intermetallic Al8Mo3 (space group C2/m, no. 12), nitrogen interstitial defect (N_i), cell with β = 101° by RPBE + defect scattering theory (remark: not checked against measurements; only the initial slope, as a whole at.% may add far less; may not be converged with the cell's size) -> residual resistivity in the dilute limit (averaged over directions) 6580 μΩ cm per at.%
titanium disilicide (TiSi2) (space group Fddd, no. 70), tungsten-for-titanium substitution (W_Ti), with a the shortest axis and c the longest by RPBE + defect scattering theory (remark: not checked against measurements) -> residual resistivity in the dilute limit (averaged over directions) 5.72 μΩ cm per at.%
WSi2 (space group I4/mmm), Ni on Si's site by RPBE + defect scattering theory (remark: not checked against measurements; only the initial slope, as a whole at.% may add far less; may not be converged with the cell's size; spin-orbit coupling would change it) -> residual resistivity in the dilute limit (averaged over directions) 143 μΩ cm per at.%
Ti5Si3 (space group P63/mcm), Ti on Si's site by r2SCAN + defect scattering theory (remark: not checked against measurements; only the initial slope, as a whole at.% may add far less) -> residual resistivity in the dilute limit (averaged over directions) 88.7 μΩ cm per at.%, residual resistivity in the dilute limit (along a) 116 μΩ cm per at.%, residual resistivity in the dilute limit (along c) 34.0 μΩ cm per at.%
dinickel silicide (Ni2Si) (space group Pnma, no. 62), chlorine-for-nickel substitution (Cl_Ni), the 4c Ni site whose nearest neighbor is Si at 2.32 Å by PBEsol + defect scattering theory (remark: not checked against measurements) -> residual resistivity in the dilute limit (averaged over directions) 34.4 μΩ cm per at.%
cobalt monosilicide (CoSi) (space group P2_13, no. 198), off-center substitutional H at the Si site by r2SCAN + defect scattering theory (remark: not checked against measurements; only the initial slope, as a whole at.% may add far less; may not be converged with the cell's size; it's magnetic in only some functionals) -> residual resistivity in the dilute limit 552 μΩ cm per at.%
Al5Mo (space group R-3c), interstitial C by r2SCAN + defect scattering theory (remark: not checked against measurements) -> residual resistivity in the dilute limit (averaged over directions) 23.1 μΩ cm per at.%, residual resistivity in the dilute limit (along a) 25.8 μΩ cm per at.%, residual resistivity in the dilute limit (along c) 17.7 μΩ cm per at.%
RuAl (space group Pm-3m), interstitial Cl by LAK + defect scattering theory (remark: not checked against measurements) -> residual resistivity in the dilute limit 5.37 μΩ cm per at.%
triniobium aluminide (Nb3Al) (space group Pm-3n, no. 223), vacancy on the aluminum sublattice (V_Al) by r2SCAN + defect scattering theory (remark: not checked against measurements; the lattice has imaginary phonons in one or more functionals; may not be converged with the cell's size; may depend on the cell's size) -> residual resistivity in the dilute limit 48.4 μΩ cm per at.%
Ir (space group Fm-3m), S on Ir's site by RPBE + defect scattering theory -> residual resistivity in the dilute limit 4.90 μΩ cm per at.%
ruthenium silicide Ru2Si (space group Pnma, no. 62), silicon-on-ruthenium antisite (Si_Ru), the 4c Ru site whose nearest neighbor is Si at 2.44 Å by r2SCAN + defect scattering theory (remark: not checked against measurements) -> residual resistivity in the dilute limit (averaged over directions) 58.1 μΩ cm per at.%, residual resistivity in the dilute limit (along a) 81.5 μΩ cm per at.%, residual resistivity in the dilute limit (along b) 31.7 μΩ cm per at.%, residual resistivity in the dilute limit (along c) 61.3 μΩ cm per at.%
Au (space group Fm-3m), Co on Au's site by r2SCAN + defect scattering theory (remark: the functionals differ widely) -> residual resistivity in the dilute limit 0.601 μΩ cm per at.%